Calculated properties

compound & space group & case & functional & remark & result \\
\hline
zinc-blende InAs & - & p-type conduction & r2SCAN + spin-orbit coupling & The undoped crystal's own electrons and holes change the coefficient by 10 μV/K or more up to 10¹⁹ per cm³ at 300 K, up to 10¹⁹ at 600 K and up to 10²⁰ at 900 K, and the second set's often at heavier doping and lower temperature too. Those values, of which some even have their sign reversed, hang on the gap, and on giving electrons and holes the same relaxation time. r2SCAN usually makes a gap too narrow. HSE06 gives these bands a gap of 0.32 eV & 300 K Seebeck coefficient when doped to 1e+18 carriers per cubic centimeter 68 μV/K; 300 K Seebeck coefficient when doped to 1e+19 carriers per cubic centimeter 240 μV/K; 300 K Seebeck coefficient when doped to 1e+20 carriers per cubic centimeter 102 μV/K; 300 K Seebeck coefficient when doped to 1e+21 carriers per cubic centimeter 41 μV/K \\
LuOI & P4/nmm & electrons & r2SCAN + spin-orbit coupling & - & 300 K Seebeck coefficient when doped to 1e+18 carriers per cubic centimeter -658 μV/K; 300 K Seebeck coefficient when doped to 1e+19 carriers per cubic centimeter -460 μV/K; 300 K Seebeck coefficient when doped to 1e+20 carriers per cubic centimeter -263 μV/K; 300 K Seebeck coefficient when doped to 1e+21 carriers per cubic centimeter -81 μV/K \\
AgInZrS4 & Imma & electrons & HSE06 + spin-orbit coupling & - & 300 K Seebeck coefficient when doped to 1e+18 carriers per cubic centimeter -379 μV/K; 300 K Seebeck coefficient when doped to 1e+19 carriers per cubic centimeter -192 μV/K; 300 K Seebeck coefficient when doped to 1e+20 carriers per cubic centimeter -62 μV/K; 300 K Seebeck coefficient when doped to 1e+21 carriers per cubic centimeter -47 μV/K \\
C₁₆H₁₆CdN₆O₈ & P1̄ & conduction-band electrons & HSE06 + spin-orbit coupling & The electrons are so heavy that they may hop rather than move in bands, which the calculation assumes & 300 K Seebeck coefficient when doped to 1e+18 carriers per cubic centimeter -727 μV/K; 300 K Seebeck coefficient when doped to 1e+19 carriers per cubic centimeter -529 μV/K; 300 K Seebeck coefficient when doped to 1e+20 carriers per cubic centimeter -330 μV/K; 300 K Seebeck coefficient when doped to 1e+21 carriers per cubic centimeter -122 μV/K \\
ZnHfF6 & Fm-3m & electrons & r2SCAN + spin-orbit coupling & - & 300 K Seebeck coefficient when doped to 1e+18 carriers per cubic centimeter -425 μV/K; 300 K Seebeck coefficient when doped to 1e+19 carriers per cubic centimeter -232 μV/K; 300 K Seebeck coefficient when doped to 1e+20 carriers per cubic centimeter -78 μV/K \\
O24 P6 S1 Sr10 & P3̄ & conduction-band electrons & r2SCAN + spin-orbit coupling & - & 300 K Seebeck coefficient when doped to 1e+18 carriers per cubic centimeter -479 μV/K; 300 K Seebeck coefficient when doped to 1e+19 carriers per cubic centimeter -284 μV/K; 300 K Seebeck coefficient when doped to 1e+20 carriers per cubic centimeter -118 μV/K; 300 K Seebeck coefficient when doped to 1e+21 carriers per cubic centimeter -29 μV/K \\
Ag1 S4 Sc1 Sn1 & Imma & p-type conduction & HSE06 + spin-orbit coupling & - & 300 K Seebeck coefficient when doped to 1e+18 carriers per cubic centimeter 547 μV/K; 300 K Seebeck coefficient when doped to 1e+19 carriers per cubic centimeter 350 μV/K; 300 K Seebeck coefficient when doped to 1e+20 carriers per cubic centimeter 171 μV/K; 300 K Seebeck coefficient when doped to 1e+21 carriers per cubic centimeter 70 μV/K \\
Ag1 Al1 F6 Mg1 & P3̄1c & conduction-band electrons & HSE06 + spin-orbit coupling & - & 300 K Seebeck coefficient when doped to 1e+18 carriers per cubic centimeter -424 μV/K; 300 K Seebeck coefficient when doped to 1e+19 carriers per cubic centimeter -231 μV/K; 300 K Seebeck coefficient when doped to 1e+20 carriers per cubic centimeter -77 μV/K \\
Ga1 La5 Se8 & I4̄ & p-type conduction & r2SCAN + spin-orbit coupling & - & 300 K Seebeck coefficient when doped to 1e+18 carriers per cubic centimeter 551 μV/K; 300 K Seebeck coefficient when doped to 1e+19 carriers per cubic centimeter 355 μV/K; 300 K Seebeck coefficient when doped to 1e+20 carriers per cubic centimeter 173 μV/K; 300 K Seebeck coefficient when doped to 1e+21 carriers per cubic centimeter 36 μV/K \\
Cl4 Nb1 & C2/m & conduction-band electrons & r2SCAN + spin-orbit coupling & The undoped crystal's own electrons and holes change the coefficient by 10 μV/K or more up to 10¹⁸ per cm³ at 900 K, and the second set's often at heavier doping and lower temperature too. Those values hang on the gap, and on giving electrons and holes the same relaxation time. r2SCAN usually makes a gap too narrow. HSE06 gives these bands a gap of 2.02 eV & 300 K Seebeck coefficient when doped to 1e+18 carriers per cubic centimeter -630 μV/K; 300 K Seebeck coefficient when doped to 1e+19 carriers per cubic centimeter -432 μV/K; 300 K Seebeck coefficient when doped to 1e+20 carriers per cubic centimeter -240 μV/K; 300 K Seebeck coefficient when doped to 1e+21 carriers per cubic centimeter -85 μV/K \\
wurtzite-derived Mg₂SbN₃ & - & conduction-band electrons & r2SCAN + spin-orbit coupling & - & 300 K Seebeck coefficient when doped to 1e+18 carriers per cubic centimeter -310 μV/K; 300 K Seebeck coefficient when doped to 1e+19 carriers per cubic centimeter -133 μV/K; 300 K Seebeck coefficient when doped to 1e+20 carriers per cubic centimeter -36 μV/K \\
Cu2HgSiSe2S2 & Fmm2 & holes & r2SCAN + spin-orbit coupling & The undoped crystal's own electrons and holes change the coefficient by 10 μV/K or more up to 10¹⁸ per cm³ at 600 K and up to 10¹⁹ at 900 K, and the second set's often at heavier doping and lower temperature too. Those values, of which some even have their sign reversed, hang on the gap, and on giving electrons and holes the same relaxation time. r2SCAN usually makes a gap too narrow. HSE06 gives these bands a gap of 1.30 eV & 300 K Seebeck coefficient when doped to 1e+18 carriers per cubic centimeter 600 μV/K; 300 K Seebeck coefficient when doped to 1e+19 carriers per cubic centimeter 407 μV/K; 300 K Seebeck coefficient when doped to 1e+20 carriers per cubic centimeter 236 μV/K; 300 K Seebeck coefficient when doped to 1e+21 carriers per cubic centimeter 108 μV/K \\
O10 P2 Sn5 & P1̄ & p-type conduction & HSE06 + spin-orbit coupling & - & 300 K Seebeck coefficient when doped to 1e+18 carriers per cubic centimeter 602 μV/K; 300 K Seebeck coefficient when doped to 1e+19 carriers per cubic centimeter 405 μV/K; 300 K Seebeck coefficient when doped to 1e+20 carriers per cubic centimeter 217 μV/K; 300 K Seebeck coefficient when doped to 1e+21 carriers per cubic centimeter 66 μV/K \\
calcium-ferrite-type CaGa2O4 & Pnma & electrons & r2SCAN + spin-orbit coupling & - & 300 K Seebeck coefficient when doped to 1e+18 carriers per cubic centimeter -348 μV/K; 300 K Seebeck coefficient when doped to 1e+19 carriers per cubic centimeter -164 μV/K; 300 K Seebeck coefficient when doped to 1e+20 carriers per cubic centimeter -46 μV/K \\
As6 Ba2 O11 & P1 & conduction-band electrons & HSE06 + spin-orbit coupling & - & 300 K Seebeck coefficient when doped to 1e+18 carriers per cubic centimeter -687 μV/K; 300 K Seebeck coefficient when doped to 1e+19 carriers per cubic centimeter -489 μV/K; 300 K Seebeck coefficient when doped to 1e+20 carriers per cubic centimeter -290 μV/K; 300 K Seebeck coefficient when doped to 1e+21 carriers per cubic centimeter -94 μV/K \\
C1 La2 O7 Si1 & P1̄ & p-type conduction & HSE06 + spin-orbit coupling & - & 300 K Seebeck coefficient when doped to 1e+18 carriers per cubic centimeter 630 μV/K; 300 K Seebeck coefficient when doped to 1e+19 carriers per cubic centimeter 432 μV/K; 300 K Seebeck coefficient when doped to 1e+20 carriers per cubic centimeter 240 μV/K; 300 K Seebeck coefficient when doped to 1e+21 carriers per cubic centimeter 80 μV/K \\
Ba1 Cd1 Ge1 & P6₃/mmc & p-type conduction & r2SCAN + spin-orbit coupling & The undoped crystal's own electrons and holes change the coefficient by 10 μV/K or more up to 10²⁰ per cm³ at 300 K, up to 10²⁰ at 600 K and up to 10²⁰ at 900 K, and the second set's often at heavier doping and lower temperature too. Those values, of which some even have their sign reversed, hang on the overlap, and on giving electrons and holes the same relaxation time. r2SCAN can close a real gap. HSE06 gives these bands no gap & 300 K Seebeck coefficient when doped to 1e+18 carriers per cubic centimeter -8 μV/K; 300 K Seebeck coefficient when doped to 1e+19 carriers per cubic centimeter -7 μV/K; 300 K Seebeck coefficient when doped to 1e+20 carriers per cubic centimeter 6 μV/K; 300 K Seebeck coefficient when doped to 1e+21 carriers per cubic centimeter 13 μV/K \\
Hf1 Mg1 S6 Sc2 & R3 & conduction-band electrons & HSE06 + spin-orbit coupling & - & 300 K Seebeck coefficient when doped to 1e+18 carriers per cubic centimeter -631 μV/K; 300 K Seebeck coefficient when doped to 1e+19 carriers per cubic centimeter -433 μV/K; 300 K Seebeck coefficient when doped to 1e+20 carriers per cubic centimeter -242 μV/K; 300 K Seebeck coefficient when doped to 1e+21 carriers per cubic centimeter -94 μV/K \\
CaZrGeO5 & P-1 & holes & r2SCAN + spin-orbit coupling & - & 300 K Seebeck coefficient when doped to 1e+18 carriers per cubic centimeter 740 μV/K; 300 K Seebeck coefficient when doped to 1e+19 carriers per cubic centimeter 542 μV/K; 300 K Seebeck coefficient when doped to 1e+20 carriers per cubic centimeter 344 μV/K; 300 K Seebeck coefficient when doped to 1e+21 carriers per cubic centimeter 144 μV/K \\
Sn1 Te4 Y4 & C2/m & p-type conduction & r2SCAN + spin-orbit coupling & The undoped crystal's own electrons and holes change the coefficient by 10 μV/K or more up to 10²⁰ per cm³ at 300 K, up to 10²⁰ at 600 K and up to 10²⁰ at 900 K, and the second set's often at heavier doping and lower temperature too. Those values, of which some even have their sign reversed, hang on the overlap, and on giving electrons and holes the same relaxation time. r2SCAN can close a real gap. HSE06 gives these bands no gap & 300 K Seebeck coefficient when doped to 1e+18 carriers per cubic centimeter -33 μV/K; 300 K Seebeck coefficient when doped to 1e+19 carriers per cubic centimeter -32 μV/K; 300 K Seebeck coefficient when doped to 1e+20 carriers per cubic centimeter -16 μV/K; 300 K Seebeck coefficient when doped to 1e+21 carriers per cubic centimeter 17 μV/K \\
Ge3 Se2 Te1 & P3m1 & conduction-band electrons & HSE06 + spin-orbit coupling & - & 300 K Seebeck coefficient when doped to 1e+18 carriers per cubic centimeter -422 μV/K; 300 K Seebeck coefficient when doped to 1e+19 carriers per cubic centimeter -227 μV/K; 300 K Seebeck coefficient when doped to 1e+20 carriers per cubic centimeter -71 μV/K; 300 K Seebeck coefficient when doped to 1e+21 carriers per cubic centimeter -36 μV/K \\
BaZnAs2O7 & P21/c & holes & HSE06 + spin-orbit coupling & The holes are so heavy that they may hop rather than move in bands, which the calculation assumes & 300 K Seebeck coefficient when doped to 1e+18 carriers per cubic centimeter 745 μV/K; 300 K Seebeck coefficient when doped to 1e+19 carriers per cubic centimeter 547 μV/K; 300 K Seebeck coefficient when doped to 1e+20 carriers per cubic centimeter 349 μV/K; 300 K Seebeck coefficient when doped to 1e+21 carriers per cubic centimeter 157 μV/K \\
B1 F6 In3 & Cmcm & p-type conduction & r2SCAN + spin-orbit coupling & - & 300 K Seebeck coefficient when doped to 1e+18 carriers per cubic centimeter 573 μV/K; 300 K Seebeck coefficient when doped to 1e+19 carriers per cubic centimeter 375 μV/K; 300 K Seebeck coefficient when doped to 1e+20 carriers per cubic centimeter 183 μV/K; 300 K Seebeck coefficient when doped to 1e+21 carriers per cubic centimeter 42 μV/K \\
Bi2 O6 Sr1 & P6₃/mcm & conduction-band electrons & HSE06 + spin-orbit coupling & - & 300 K Seebeck coefficient when doped to 1e+18 carriers per cubic centimeter -387 μV/K; 300 K Seebeck coefficient when doped to 1e+19 carriers per cubic centimeter -197 μV/K; 300 K Seebeck coefficient when doped to 1e+20 carriers per cubic centimeter -62 μV/K \\
Ga2 S2 Te1 & I4₁md & p-type conduction & r2SCAN + spin-orbit coupling & - & 300 K Seebeck coefficient when doped to 1e+18 carriers per cubic centimeter 572 μV/K; 300 K Seebeck coefficient when doped to 1e+19 carriers per cubic centimeter 382 μV/K; 300 K Seebeck coefficient when doped to 1e+20 carriers per cubic centimeter 237 μV/K; 300 K Seebeck coefficient when doped to 1e+21 carriers per cubic centimeter 126 μV/K \\
As1 Bi1 Se2 Te1 & R3m & conduction-band electrons & HSE06 + spin-orbit coupling & - & 300 K Seebeck coefficient when doped to 1e+18 carriers per cubic centimeter -215 μV/K; 300 K Seebeck coefficient when doped to 1e+19 carriers per cubic centimeter -85 μV/K; 300 K Seebeck coefficient when doped to 1e+20 carriers per cubic centimeter -53 μV/K \\
ordered Sn₀.₂₅Ge₀.₂₅Si₀.₅ & I4̄2d & p-type conduction & HSE06 + spin-orbit coupling & - & 300 K Seebeck coefficient when doped to 1e+18 carriers per cubic centimeter 411 μV/K; 300 K Seebeck coefficient when doped to 1e+19 carriers per cubic centimeter 224 μV/K; 300 K Seebeck coefficient when doped to 1e+20 carriers per cubic centimeter 91 μV/K; 300 K Seebeck coefficient when doped to 1e+21 carriers per cubic centimeter 32 μV/K \\
MgCd2O3 & P-3m1 & holes & r2SCAN + spin-orbit coupling & The undoped crystal's own electrons and holes change the coefficient by 10 μV/K or more up to 10¹⁸ per cm³ at 900 K, and the second set's often at heavier doping and lower temperature too. Those values hang on the gap, and on giving electrons and holes the same relaxation time. r2SCAN usually makes a gap too narrow. HSE06 gives these bands a gap of 2.08 eV & 300 K Seebeck coefficient when doped to 1e+18 carriers per cubic centimeter 784 μV/K; 300 K Seebeck coefficient when doped to 1e+19 carriers per cubic centimeter 586 μV/K; 300 K Seebeck coefficient when doped to 1e+20 carriers per cubic centimeter 388 μV/K; 300 K Seebeck coefficient when doped to 1e+21 carriers per cubic centimeter 195 μV/K \\
AlTaO4 & Pnc2 & holes & r2SCAN + spin-orbit coupling & - & 300 K Seebeck coefficient when doped to 1e+18 carriers per cubic centimeter 631 μV/K; 300 K Seebeck coefficient when doped to 1e+19 carriers per cubic centimeter 434 μV/K; 300 K Seebeck coefficient when doped to 1e+20 carriers per cubic centimeter 241 μV/K; 300 K Seebeck coefficient when doped to 1e+21 carriers per cubic centimeter 83 μV/K \\
wadeite (K₂ZrSi₃O₉) & - & conduction-band electrons & r2SCAN + spin-orbit coupling & - & 300 K Seebeck coefficient when doped to 1e+18 carriers per cubic centimeter -412 μV/K; 300 K Seebeck coefficient when doped to 1e+19 carriers per cubic centimeter -220 μV/K; 300 K Seebeck coefficient when doped to 1e+20 carriers per cubic centimeter -98 μV/K; 300 K Seebeck coefficient when doped to 1e+21 carriers per cubic centimeter -99 μV/K \\
Al1 Cl4 Tl1 & Pnma & conduction-band electrons & r2SCAN + spin-orbit coupling & - & 300 K Seebeck coefficient when doped to 1e+18 carriers per cubic centimeter -701 μV/K; 300 K Seebeck coefficient when doped to 1e+19 carriers per cubic centimeter -503 μV/K; 300 K Seebeck coefficient when doped to 1e+20 carriers per cubic centimeter -305 μV/K; 300 K Seebeck coefficient when doped to 1e+21 carriers per cubic centimeter -107 μV/K \\
Mg3 O8 Ta2 & C2/c & conduction-band electrons & r2SCAN + spin-orbit coupling & The electrons are so heavy that they may hop rather than move in bands, which the calculation assumes & 300 K Seebeck coefficient when doped to 1e+18 carriers per cubic centimeter -766 μV/K; 300 K Seebeck coefficient when doped to 1e+19 carriers per cubic centimeter -568 μV/K; 300 K Seebeck coefficient when doped to 1e+20 carriers per cubic centimeter -369 μV/K; 300 K Seebeck coefficient when doped to 1e+21 carriers per cubic centimeter -171 μV/K \\